Computed values

## CoPtAl [P3m1, trigonal]
PET-OMat-S (machine-learned potential) results
compression modulus: 163 GPa